{"compound": "CuCa₂O₂Cl", "space_group": "R-3m, #166", "method": "MGGAC", "calculated VBM–CBM gap [eV]": 3.04}
{"compound": "CaY2Pt3", "space_group": "P4/mmm", "method": "revTPSS", "calculated VBM–CBM gap [eV]": 0.00}
{"compound": "Al₆Si₅", "space_group": "R-3c, #167", "method": "HLE17", "calculated VBM–CBM gap [eV]": 1.04}
{"compound": "LaPdSi", "space_group": "I41md", "system": "+1.5% uniaxial strain along [110]", "method": "HSE06", "calculated VBM–CBM gap [eV]": 0.00}